r2SCAN+rVV10 predicts that KCo2ScO4 (space group P-3m1) has a calculated band gap of 1.4 eV.